First-principles data

Ba₂Ca₂Cu₂Ga₂O₆SeS (No. 51) by r2SCAN -> modulus of rigidity (G) 52 GPa, modulus of elasticity 132 GPa